Calculated properties

PBEsol predicts that ordered Hf0.5Zr0.5N in C2/m, No. 12 has an electronic DOS in a window of about ±0.2 eV centered on the Fermi energy of 0.249 states/eV per atom.

GFN1-xTB (tight binding) gives titanium disulfide in P6_3/mmc, No. 194 an electronic DOS in a window of about ±0.2 eV centered on the Fermi energy of 0.431 states/eV per atom and an energy relative to the Fd-3m phase of 96.48 meV/atom.

r²SCAN gives O6 Se1 W1 in P4/mmm, No. 123 (constrained to the WMoO6 lattice) an electronic DOS in a window of about ±0.2 eV centered on the Fermi energy of 0.498 states/eV per atom.

PBEsol predicts that Cu3 Rh1 in Cmmm, No. 65 ((001) plane strained biaxially by -1.5%) has an electronic DOS in a window of about ±0.2 eV centered on the Fermi energy of 0.700 states/eV per atom, an avg. Fermi velocity vF of 3.969 10⁵ m/s, a total energy per atom referenced to zero strain of 4.929 meV/atom and an avg. in-plane stress (+ = tension) of -4.034 GPa.

PBE+U predicts that cubic CaVO3 in Pm-3m, No. 221 (at a pressure of 9 GPa) has an electronic DOS in a window of about ±0.2 eV centered on the Fermi energy of 0.253 states/eV per atom and a spin polarization ratio near the Fermi energy of 100 %.

AM05 predicts that Co2 Ru1 in P-3m1, No. 164 (constrained to the RuIr2 lattice) has an electronic DOS in a window of about ±0.2 eV centered on the Fermi energy of 1.742 states/eV per atom, an avg. Fermi velocity vF of 2.621 10⁵ m/s, a spin polarization ratio near the Fermi energy of -35.32 % and a largest local spin magnetic moment μ_spin of 1.861 μB.

r²SCAN predicts that Ag3Ni3Sn2 in P4mm has an electronic DOS in a window of about ±0.2 eV centered on the Fermi energy of 0.571 states/eV per atom.

PBE predicts that C2 Nb1 V1 in P-6m2, No. 187 ((0001) plane strained biaxially by -4.5%) has an electronic DOS in a window of about ±0.2 eV centered on the Fermi energy of 0.808 states/eV per atom, an avg. Fermi velocity vF of 3.001 10⁵ m/s, a spin polarization ratio near the Fermi energy of -2.40 %, a largest local spin magnetic moment μ_spin of 0.334 μB, a total energy per atom referenced to zero strain of 85.39 meV/atom and an avg. in-plane stress (+ = tension) of -29.45 GPa.

PBEsol predicts that C2 Ge2 Pb1 Si3 in P3m1, No. 156 has an electronic DOS in a window of about ±0.2 eV centered on the Fermi energy of 0.174 states/eV per atom.

PBEsol gives C2 N3 Zr5 in C2/m, No. 12 (uniaxial [100] strain of -0.75%) an electronic DOS in a window of about ±0.2 eV centered on the Fermi energy of 0.272 states/eV per atom, a total energy per atom referenced to zero strain of 0.978 meV/atom and a uniaxial stress (tension positive) of -3.384 GPa.

RPBE predicts that WZrSeTe3 in P3m1 has an electronic DOS in a window of about ±0.2 eV centered on the Fermi energy of 0.305 states/eV per atom.

PBEsol gives Ga1 Si2 in P-3m1, No. 164 (constrained to the GaAl2 lattice) an electronic DOS in a window of about ±0.2 eV centered on the Fermi energy of 0.424 states/eV per atom.

LDA predicts that HfTiSe4 in P-3m1 (on the lattice of HfTiS4) has an electronic DOS in a window of about ±0.2 eV centered on the Fermi energy of 0.252 states/eV per atom.

LDA predicts that bismuth in Fm-3m, No. 225 (remark: doubtful) has an electronic DOS in a window of about ±0.2 eV centered on the Fermi energy of 0.694 states/eV per atom.

LDA gives rock-salt yttrium monosulfide in Fm-3m, No. 225 an electronic DOS in a window of about ±0.2 eV centered on the Fermi energy of 0.427 states/eV per atom and an avg. Fermi velocity vF of 9.229 10⁵ m/s.

LDA gives Al2 Ni1 Pt1 in P4/mmm, No. 123 an electronic DOS in a window of about ±0.2 eV centered on the Fermi energy of 0.378 states/eV per atom and an avg. Fermi velocity vF of 7.646 10⁵ m/s.